SrBiSbO6 (P312) / HSEsol (remark: doubtful: it includes the strain energy of another functional's geometry) / enthalpy of mixing ΔH_mix from the P-31m end members SrBi2O6 and SrSb2O6 3.916 meV atom⁻¹